Calculated properties

| compound | symmetry | functional | net magnetic moment μ [μB per atom] |
|---|---|---|---|
| Bi1 K3 Te3 | P2_13 | r²SCAN+rVV10 | 0.00 |